Simulation summary

compound; space group; method; calculated band gap [eV]
LaNiMnGe2; F222; HISS; 0.00
BaSr5Si2O10; Fmm2; DFT-LDA; 3.49